Simulation summary

Task: estimate the PBEsol result for orthorhombic SrSnO3 (Pnma).
Answer: enthalpy of formation -2.32 eV/atom

Task: estimate the GAM result for BaSr2CaS4 (#65).
Answer: enthalpy of formation -1.82 eV/atom

Task: estimate the PBEsol result for TaNb3Ni4Si4 (#6).
Answer: enthalpy of formation -0.79 eV/atom

Task: estimate the PBEsol result for RhCo (C2/m).
Answer: enthalpy of formation 0.08 eV/atom